Computed values

formula; symmetry; theory; electronic DOS in a window of about ±0.2 eV centered on the Fermi energy [states/eV per atom]; isotropic shear modulus μ (Hill approximation) [GPa]; isotropic Young's modulus in the Voigt–Reuss–Hill (VRH) scheme [GPa]; elastic tensor component C11 [GPa]; elastic tensor component C12 [GPa]; elastic tensor component C13 [GPa]
tetragonal AlAuNi2; P4/mmm; DFT-HSE06; 0.145; 88.03; 227.6; 272.0; 121.4; 151.7